Simulation summary

formula; symmetry; case; functional; remark; result
tetragonal Ti₄AlSb₂ (titanium aluminum antimonide); I4/mcm; -; r2SCAN; the magnetic order is undecided; "largest atomic moment 0.71 μB; magnetisation 0.32 T; size of the spin polarisation at Fermi level 24 %; lead of parallel spins over the best other order 3 meV per magnetic atom"
orthorhombic SnGe₄Si₃; Amm2; -; HSE06; -; theoretical band gap 0.54 eV
HfGe2MoTe3O2F16; C2; -; r2SCAN+rVV10; -; bulk modulus 23 GPa
monoclinic ZrSnO₄ (zirconium tin oxide); P2/c; -; r2SCAN; -; energy above competing phases 40 meV/atom
monoclinic intermetallic VCu₅Sn₂; Pm; -; HSE06; -; "density 8.37 g/cm³; energy above competing phases 57 meV/atom"
LiCaYMgS4; P2/m; -; r2SCAN+rVV10; -; net magnetic moment 0.00 μB/atom
monoclinic Y₄PtTe₅ (yttrium platinum telluride); C2/m; -; r2SCAN+rVV10; -; "shear modulus 20 GPa; Young's modulus 50 GPa"
orthorhombic Ba₂PtO₃ (barium platinum oxide); Immm; -; HSE06; -; net magnetic moment 0.00 μB/atom
kyawthuite (bismuth antimonate); C2/c; -; HSE06; -; "theoretical least direct gap 4.54 eV; theoretical band gap with spin-orbit coupling 4.11 eV"
trigonal Mn₂GaCrS₄ (manganese gallium chromium sulfide); P-3m1; -; r2SCAN; -; "share of the equilibrium shape on its main form of face 90 %; elongation of the equilibrium shape 1"
Zr12Sn2TcSiO32; C2; -; r2SCAN; -; "shear modulus 51 GPa; Young's modulus 141 GPa"
Ta3Re4Al; I4/mmm; -; r2SCAN; -; formation energy -0.40 eV/atom
hexagonal KB₄CN₃; P6₃/mmc; (0001) facet; r2SCAN; -; surface energy 0.36 J/m2
tetragonal LuB₂C₂; P4/mbm; (001) facet; r2SCAN; -; work function 3.64 eV
monoclinic Ba₃₅GdGe₁₆O₄; Pm; -; r2SCAN; -; "largest atomic moment 7.22 μB; magnetisation 0.00 T; lead of parallel spins over the best other order -2 meV per magnetic atom"
tetragonal Ni₅GeB₂; I4/mcm; -; r2SCAN; -; theoretical band gap 0.00 eV